r²SCAN run on Cu (Fm3̄m, No. 225), Ag_Cu-N_i pair, 4.03 Å pair in a 108-site cell, 1 host atom common to both first shells, N–Cu coordination number 6 finished: relaxation volume change ΔV_rel on pairing = -0.1 Å³, maximum host-atom displacement = 0.14 angstrom, partial charge on silver from Bader analysis = -0.17 e, closest Ag-Cu contact = 2.55 angstrom, off-center displacement of Ag = 0.03 angstrom, partial charge on nitrogen from Bader analysis = -1.21 e
r²SCAN run on Al (Fm-3m), Cu-O pair (Cu on Al's site and interstitial O), 108-site supercell, 4.43 Å apart, sharing 1 host neighbour, O beside 4 Al finished: relaxation volume change ΔV_rel on pairing = 0.5 Å³, maximum host-atom displacement = 0.17 angstrom, partial charge on copper from Bader analysis = -0.82 e, closest Cu-Al contact = 2.72 angstrom, off-center displacement of Cu = 0.08 angstrom, partial charge on oxygen from Bader analysis = -1.86 e